Computed values

compound; space group; functional; position of the strongest Raman peak [cm⁻¹]; area percentage of the strongest Raman peak; Raman efficiency (strongest line) [×10⁻⁹ per cm per sr]; Raman efficiency summed over all modes [×10⁻⁹ per cm per sr]; isotropic average of the electronic dielectric tensor; expt.
Ca2CdP2 (calcium cadmium phosphide); Cmc21; r2SCAN meta-GGA; 286; 17; 450; 2600; 8.31; -
Ba2ZnTeO6; Fm-3m; r2SCAN meta-GGA; 697; 88; 1200; 1400; 4.28; -
Bi(HSeO3)(SeO3); Cmc21; r2SCAN+rVV10 and r2SCAN; 580; 18; 230; 1300; 3.33; -
A-type Y2O3; P-3m1; r2SCAN meta-GGA; 503; 47; 120; 250; 4.11; Y2O3 (Ia-3): electronic permittivity 3.64